DFT results

| Formula | Space group | Case | Method | Result |
|---|---|---|---|---|
| FeSi-type SiTc | - | Pb_Si defect, sublattice concentration 1/16 | DFT-LDA | N(E) within ~0.4 eV of EF 0.706 states/eV per atom |
| Co2Se2Tl | I4/mmm, No. 139 | (101) surface, 3.6 Å slab | PBEsol+SOC | specific surface energy 0.64 J m-2 |